{"formula": "cubic Al1 Co1 Mn2", "sg": "F-43m", "case": "shear strain of +1.5% between the [110] and [001] directions", "xc": "HSE", "calculated VBM–CBM gap [eV]": 0.00}
{"formula": "trigonal Al6 As3 N1 P2", "sg": "P3m1", "xc": "PET-OMat-S (machine-learned potential)", "lowest zone-centre optic mode frequency (negative when imaginary) [1/cm]": 47.86}
{"formula": "tetragonal SrHfO3", "sg": "I4/mcm", "case": "under biaxial strain of -0.75% in the (110) plane", "xc": "GGA-PBEsol", "volume [Å^3/atom]": 13.4}
{"formula": "orthorhombic O3 Sr2 Zn1", "sg": "Immm", "xc": "LDA", "electron band mass [mₑ]": 0.58}
{"formula": "trigonal Ca1 Sn2", "sg": "P-3m1", "case": "uniaxially strained by +1.5% along [11-20]", "xc": "optPBE-vdW", "E(ε) − E(0) [meV/atom]": 0.831, "uniaxial stress (+ tensile, − compressive) [GPa]": 0.430}
{"formula": "monoclinic Br1 Cl2 Cs3 H3 Rb3", "sg": "Cm", "xc": "PET-MAD-S 1.6 (machine-learned potential)", "volume [Å^3/atom]": 35.4}
{"formula": "trigonal ordered AgIn0.5Ga0.5O2", "sg": "P-3m1", "xc": "HSE", "calculated VBM–CBM gap [eV]": 1.76}
{"formula": "trigonal Al3 Ga2 In1 S3 Se3", "sg": "P31m", "xc": "LDA", "formation energy per atom [eV/atom]": -0.71}
{"formula": "TiB", "sg": "Pnma", "xc": "r²SCAN", "K_0 [GPa]": 215}
{"formula": "tetragonal Ga1 Sb3 Zr2", "sg": "P-4m2", "xc": "HSE", "lowest zone-centre optic mode frequency (negative when imaginary) [1/cm]": 86.85}
{"formula": "trigonal ordered HfPtSe3.5Te0.5", "sg": "P3m1", "xc": "LDA (VWN)", "remark": "doubtful: the gap is so narrow that the bands may be crossed or inverted", "calculated smallest direct gap [eV]": 0.733}
{"formula": "BaRuNiGe2", "sg": "I-4m2", "xc": "HSE", "C33 [GPa]": 69.67, "C44 [GPa]": 48.68, "VRH Poisson's ratio": 0.236, "polycrystalline longitudinal sound velocity [km s⁻¹]": 4.225, "polycrystalline transverse sound velocity [km s⁻¹]": 2.483, "Debye temperature from elastic wave velocities [K]": 299.1}
{"formula": "ramsdellite TiO2", "sg": "Pnma", "case": "at p = 10 GPa", "xc": "rigid-ion Morse (force field)", "lowest zone-centre optic mode frequency (negative when imaginary) [1/cm]": 81.86}
{"formula": "trigonal ordered Ba0.5Ca0.5CuZn", "sg": "P-3m1", "xc": "r2SCAN+SOC", "formation energy per atom [eV/atom]": -0.14}
{"formula": "rhombohedral ordered Sn0.4Si0.6", "sg": "R-3m", "xc": "LDA", "volume [Å^3/atom]": 24.5}
{"formula": "trigonal Ba1 Ge1 Ir1 O6", "sg": "P312", "xc": "r²SCAN", "remark": "not the ground state", "volume [Å^3/atom]": 14.6}